Calculated properties

[SOGGA11] Sn2Pb4SiO8 [I-4m2] (remark: doubtful: it includes the strain energy of another functional's geometry): energy of mixing from Sn6SiO8 and Pb6SiO8 in the F-43m structure = -14.24 meV/atom
[GGA-PBEsol] SnPb5SiO8 [Imm2, #44] (remark: doubtful: the cell and its end members may not have kept one structure): energy of mixing from Sn6SiO8 and Pb6SiO8 in the F-43m structure = -5.985 meV/atom
[r2SCAN meta-GGA] Sn5PbSiO8 [Imm2, #44] (remark: doubtful: the cell and its end members may not have kept one structure): energy of mixing from Sn6SiO8 and Pb6SiO8 in the F-43m structure = -10.07 meV/atom